Formula	Symmetry	Case	Functional	Remark	Result
diamond-cubic Ge	-	$\mathrm{Pd_{Ge}}$, μ$_{tot}$(q = 0) = 0 μB, μ$_{tot}$(q = -1) = 1 μB	DD-r²SCAN	the spin is unsure	mass-weighted displacement ΔQ between the charge states (0/-1) 5.09 amu^½ Å; largest displacement of an atom between the charge states (0/-1) 0.19 Å
MoOF$_{4}$ on C$_{2}$H$_{5}$-precovered Mo(110) (3.6 C$_{2}$H$_{5}$/nm²)	-	cell cross-section 1.12 nm^2	rev-vdW-DF2	this method missed its lab check on clean surfaces; the layer rearranges into a higher form than its reference, and a lower one may exist; it may split as it lands	adsorption energy (negative if bound) -3.56 eV; change in adsorption energy from the clean surface (positive if weaker) 0.05 eV
a-InGaZnO$_{4}$ cooled at a rate of 270 × 10¹² K/s	-	O atom (bonded to 1 In, 2 Ga and 1 Zn; 2.53 Å from the defect) at an O vacancy with one H 4.0 Å away (charge +1; as H on metal; the missing O was bonded to 1 In and 2 Zn; the metals nearest to the vacant site are Zn at 1.8 Å, In at 2.2 Å, Zn at 2.3 Å, In at 2.8 Å and Ga at 3.1 Å)	r²SCAN	such values missed their lab check; a learned potential made the glass; includes a lasting rearrangement of the glass	quadrupole coupling C_Q of ¹⁷O 1.76 MHz; field-gradient asymmetry η 0.09
gaseous Mo(CO)5(NMe3)⁺	-	doublet, cation of: pentacarbonyl(trimethylamine)molybdenum	ωB97X-D3(BJ)	-	highest Hirshfeld spin population on one carbonyl ligand 0.11; Hirshfeld spin population on the trimethylamine ligand 0.03
rhombohedral LaAlO$_{3}$	-	$\mathrm{Sb_{Al}}$, lowest-energy configuration for each charge state	r²SCAN	rough, as the host's stress is far from linear; not checked against measurements	lowest principal value of the elastic dipole (positive if it expands the crystal) (charge +2, Fermi level at the valence band top) 14.1 eV; middle principal value of the elastic dipole (positive if it expands the crystal) (charge +2, Fermi level at the valence band top) 15.2 eV; highest principal value of the elastic dipole (positive if it expands the crystal) (charge +2, Fermi level at the valence band top) 15.2 eV
α-Ga$_{2}$O$_{3}$ (R-3c) with Ti/(Ti+Ga) = 3.12% (1.3×10²¹ cm⁻³)	-	neutral dopants repeated periodically, r2SCAN lattice constants of the undoped host, site symmetry 1, SOC neglected	r²SCAN	the same calculation in HSE06 missed its lab check; another form is close in energy, and other methods may prefer it; dopant states pin the Fermi level, so the carrier count is an estimate	optical effective mass (undoped host with as many electrons in rigid bands) 0.271 m_e; unscreened plasma energy (undoped host with as many electrons in rigid bands) 0.445 eV
hydroxylated monoclinic HfO$_{2}$(-111) with terminal and bridging OH densities of 2.3 and 2.3 nm⁻² respectively	-	band of the twist of CH2 bonded to Al and C (mixed with the rock of CH3 bonded to C; one mode per cell) at the reacting site after the step O-H* + AlEt3 → O-AlEt2* + C2H6, supercell cross-section 1.3 nm²	GGA-PBEsol	not checked against measurements; the product may have lower forms	infrared intensity (per cell, field normal to the surface) 0.4 km/mol
rutile TiO$_{2}$	-	nearest-neighbor $\mathrm{F_{O}}$–$\mathrm{F_{O}}$ pair, q = +1, S = 1/2, approximately C1 symmetry	DD-PBE0 on HSE06 geometries	this charge is never the stable one	net spin on all the F atoms 0.00 electrons; net spin on all the O atoms 0.03 electrons; net spin on all the Ti atoms 0.97 electrons
α-GaN	-	nearest-neighbor $\mathrm{In_{Ga}}$–$\mathrm{Mn_{Ga}}$ pair, charge +2, spin 1, about C1 symmetry, nucleus: Ga with 4 N at 1.92 to 2.04 Å, 3.19 Å from the atom with the most spin	HSE	the isotropic part lacks core polarization	principal ⁶⁹Ga hyperfine value (smallest in size) 25.6 MHz; principal ⁶⁹Ga hyperfine value (middle in size) 25.8 MHz; principal ⁶⁹Ga hyperfine value (largest in size) 30.8 MHz
Si(100)-(2×1), with one H on each dimer atom	-	F atom (bonded to Si of the surface; one of 2 alike) of reacted SF4 (split into F2S (on Si) and 2 × F (on Si)), coverage 0.85 per nm²	HSE06 ΔSCF on r²SCAN+rVV10 geometries	not checked against measurements; other products may be lower	core-level F 1s binding-energy shift (relative to F bonded to S in gaseous SF4, a mean over 4 such atoms) -3.80 eV
gas-phase protolysis Rh(C2H4)2Cp + HBr → Rh(C$_{2}$H$_{4}$)$_{2}$Br + CpH	-	-	transition-state theory with Eckart tunneling on PW6B95-D3(BJ)//ωB97X-D3(BJ)	the same calculation in ωB97M-V missed its lab check on rates	log10 of the rate constant in cm³ molecule⁻¹ s⁻¹ (100 °C, high-pressure limit) -24.5; log10 of the rate constant in cm³ molecule⁻¹ s⁻¹ (200 °C, high-pressure limit) -22.3; log10 of the rate constant in cm³ molecule⁻¹ s⁻¹ (300 °C, high-pressure limit) -20.8; log10 of the rate constant in cm³ molecule⁻¹ s⁻¹ (400 °C, high-pressure limit) -19.7
Cl_1 on W(100)	-	-	RPBE	the same calculation in r2SCAN+rVV10 missed its lab check on barriers; the search for paths was incomplete	hopping diffusion barrier in the easiest direction 0.266 eV; hopping diffusion barrier in the second easiest direction 0.266 eV
a-Si$_{2}$N$_{2}$O	-	reaction Si-O + H2S → Si-SH + H-O of one molecule with one Si-O bond, attack at the Si of one SiO1N3 unit, 1.64 Å bond taken as typical, leaving O shared by 2 Si with a bridging angle of 114°	rev-vdW-DF2 on r²SCAN+rVV10 geometries	barely checked against measurements; a learned potential made the glass; probably about 0.2 eV too low, to judge by coupled cluster on molecules; the highest of 2 saddles; the attacked bond doesn't fully break	transition-state energy (relative to the free gas and the empty glass) 3.46 eV
Al4Sb3As	P-43m	interstitial W, an ordered alloy	HSE	-	distance from the W atom to its nearest neighbour, Al (charge +2) 2.71 Å; distance from the W atom to its nearest neighbour, Al (charge 0) 2.67 Å
Si$_{0.5}$Ge$_{0.5}$(100)-(2×1):Cl surface with one Cl bonded to each dimer atom	-	one impact of a neutral 25 eV Xe atom, incident along the surface normal, aim point 0.1 Å from the topmost Si, trajectory 0.64 Å from Cl (1.9 Å above the top) and 0.10 Å from a top Si, T = 0 K, depth measured down from the topmost host atom (negative above)	r²SCAN molecular dynamics	one trajectory, not a mean	gain in potential energy (at 63.2 fs) 3.28 eV; gain in potential energy (at 82.7 fs) 5.18 eV; gain in potential energy (at 210.9 fs) 17.51 eV; gain in potential energy (at 336.9 fs) 14.00 eV; gain in potential energy (at 456.9 fs) 12.33 eV; gain in potential energy (at 612.9 fs) 10.73 eV
monoclinic-phase (001) HfO$_{2}$ on top of a-SiO$_{2}$	-	Si atom (bonded to 3 O at 1.63 to 1.66 Å and 1 Si at 2.47 Å; 1.4 Å from the defect's centre; 5.7 Å into the amorphous SiO2 from the interface) at an O vacancy (charge 0; 4.9 Å into the amorphous SiO2 from the interface) in a stack	r²SCAN ΔSCF on HSE06 geometries	atoms' shifts narrowly missed their lab check; one small model of the interface; the frozen core made Si's shifts 12% too large in test molecules	core-level Si 2p binding-energy shift (relative to the same atom without the defect) -0.68 eV
Hf(cyclo[CCHCHCHCH])CpCl2 adsorbed on Hf/N-terminated HfN(100)	-	-	rev-vdW-DF2	-	net Bader charge on the adsorbate -1.47 e; work function change on adsorption (one adsorbate per 1.54 nm²) 0.45 eV; highest harmonic wavenumber of the adsorbate 3175 cm-1
a-GeS$_{2}$	-	reaction S-S + HCl → S-Cl + H-S of one molecule with one S-S bond, site-averaged over 2 representative bonds	r²SCAN on r²SCAN+rVV10 geometries	barely checked against measurements; a learned potential made the glass; probably about 0.2 eV too low, to judge by coupled cluster on molecules; many such bonds gave no path; the molecule may have easier ways to react	transition-state energy (relative to the free gas and the empty glass) 1.71 eV; activation barrier (from the molecule's lowest state beside the bond) 1.72 eV
gaseous SiFBrI	-	name: bromofluoroiodosilyl radical	binary-encounter-Bethe (BEB) theory on G0W0 levels//ωB97X-D3(BJ)	this method missed its lab check	peak total electron-impact ionization cross section 13.3 Å²
gaseous Cu(acac)(CH3)	-	acac: acetylacetonate	ωB97M-V//ωB97X-D3(BJ)	-	ground-state spin multiplicity 2
adsorbate-free Ir(111)	-	band of the symmetric N-C stretch of CH3 bonded to N (4 modes per cell) at the reacting site after the step Hf(NMe2)4 → Hf(NMe2)3* + NMe2*, supercell cross-section 1.0 nm²	r²SCAN+rVV10	such values missed their lab check in r2SCAN+rVV10; the product may have lower forms	harmonic wavenumber of the band's lowest mode 910 cm-1; harmonic wavenumber of the band's highest mode 963 cm-1
polar orthorhombic (Pca21) ZrO2 with La on 6.25% of the cation sites and Mo on 3.12% of the cation sites	-	stress-free, one quasi-random Zr29La2MoO64 cell, uniform polarization reversal with oxygen crossing the cation planes, through Pbcm	r²SCAN+rVV10	not checked against measurements	switching barrier 120.5 meV per formula unit; energy of the reversed state relative to the start, with the dopants left in place 4.5 meV per formula unit; spontaneous polarization (half the charge switched along c) 67.2 μC/cm²
amorphous In-Zn-O with In:Zn = 2:1	-	H atom (of a hydroxyl; nearest O at 0.976 and 1.93 Å; its O has Zn at 2.00 Å (which has 4 O), Zn at 2.08 Å (5 O), In at 2.30 Å (6 O)) at interstitial H (charge -1; as a hydroxyl; nearest metals Zn at 2.4 Å, Zn at 2.5 Å, In at 2.7 Å, In at 2.8 Å and In at 3.0 Å)	LAK on r²SCAN geometries	such values missed their lab check, which had only other elements; a learned potential made the glass; metals trap two of the electrons, and in HSE06 such forms are almost never as stable as charge +1; includes a lasting rearrangement of the glass	quadrupole coupling C_Q of ²H 0.259 MHz; field-gradient asymmetry η 0.03
α-cristobalite SiO$_{2}$(101) with a single-silanol density of 4.9 nm⁻²	-	band of the twist of CH2 bonded to C and N (mixed with the wag of CH2 bonded to two C; the higher in wavenumber of 2 such; one mode per cell) at the reacting site after the step O-H* + SiMe3(NC4H8) → O-SiMe2(NC4H8)* + CH4, supercell cross-section 1.6 nm²	r²SCAN+rVV10	the product may have lower forms	share of the named motion in the band 57 %